First-principles data

1. monoclinic ordered Ge₀.₅Si₂.₅N₄ in Pm, #6, -2% [100] uniaxial strain: PBE average volume per atom 10.8 Å³/atom
2. SnSiO4 in P21, +2% biaxial strain in the (001) plane: MACE-MPA-0+D3(BJ) (machine-learned potential) average volume per atom 18.2 Å³/atom